Simulation summary

Within PBE+D3(BJ), Mo2S3Se (#11) (+1.5% uniaxial strain along [010], other dimensions held) (remark: doubtful) is found to have an electron effective mass of 0.90 m_e.